Calculated properties

We ran DFT-PBEsol on cubic WMo<sub>2</sub>Mn (F-43m) and found that its bulk modulus is 290 GPa.